DFT results

With r2SCAN+rVV10, we obtain for a film of Ca (111) on Ta2C (01−12) an interfacial cleavage energy of 2.12 J m-2, an adhesion work (no more than twice the surface energy of the metal) of 1.12 J m-2, a Young contact angle θY of 0 ° and an interfacial distance of 2.11 Å. Measurements on the interface of Si with La2O3 find a valence band offset of 3 eV (Si's edge is the higher, film, XPS) and a conduction band offset of 2.3 eV (in size, film, XPS). With r2SCAN+rVV10 with HSE06 band edges, we obtain for cubic Si (110) with a cubic La2O3 (110) overlayer a valence band offset ΔEv (positive if lower in the substrate) of -3.20 eV and a conduction band offset ΔEc (positive if lower in the substrate) of 0.60 eV. With r2SCAN, we obtain for La in place of Co at the interface of CoSi2(001) on Si0.5Ge0.5(001) (0.81×10¹⁴ per cm²) (remark: another sort of site lies lower; an idealized interface; this method failed its lab check) a change in n-type Schottky barrier height (doped − undoped) of -0.02 eV. Calculations on an a-Si0.8Hf0.2O2/1L-MoS2 stack with r2SCAN with hybrid band edges (remark: a learned potential made the glass; this method failed its lab check) yield a conduction band offset ΔEc (positive if lower in the semiconductor) of 3.013 eV and a valence band offset ΔEv (positive if lower in the insulator) of 3.854 eV.